Simulation summary

| Crystal | Space group | Method | EPC constant λ calculated with r2SCAN |
|---|---|---|---|
| Cr5B3 | I4/mcm | linear response in r2SCAN | 0.55 |
| Pa2AlC2 | I4/mmm | linear response in r2SCAN | 0.26 |
| NbAl12 | Im-3 | linear response in r2SCAN | 0.79 |
| CaPd4Si2 | P42/mnm | linear response in r2SCAN | 0.39 |
| Nb2W3Mo4 | P-3m1 | linear response in r2SCAN | 0.25 |
| NbPS | Immm | linear response in r2SCAN | 0.62 |